DFT results

With PET-OMAD-S (machine-learned potential), we obtain for the (001) surface of fcc La in Fm-3m (15.4 Å film) a γ_surf of 0.57 J m⁻². With LDA, we obtain for N(Si) in cubic Si3C5 in P-43m, #215 (1/12 substitution) (remark: doubtful) a net magnetic moment of the simulation cell (spin only) of 0.002 μ_B and a max. atomic spin moment m_s of 0.000 μ_B. With GGA-PBE, we obtain for Ba(Pb) in tetragonal CaPbTi2O6 in P4mm, #99 (1/4 substitution) a substitutional energy of -3.87 eV. Calculations on Sb substituting for Ta in a sheet of TaWSe4 (1 in 6) with r²SCAN yield a density of states N(E) averaged over approximately E_F ± 0.4 eV of 0.287 states/eV per atom. Calculations on a sheet of alpha-PtO2 in P-3m1, #164 (1-layer-thick film) with rev-vdW-DF2 yield a conduction-band effective mass of 1.43 m_e. With GGA-PBE, we obtain for tetragonal SnSi3 in P-4m2, #115 an alloy formation energy referenced to the Fd-3m phases of silicon and tin of 126.7 meV/atom. With GGA-PBEsol, we obtain for fcc Cu(111) surface (t_film = 6.2 Å) (remark: doubtful) a density of states N(E) averaged over approximately E_F ± 0.2 eV of 0.349 states/eV per atom. With PBE+D3(BJ), we obtain for a sheet of 1T-HfSe2 in P-3m1, #164 (number of layers: 4) a CBM depth below vacuum of 5.09 eV.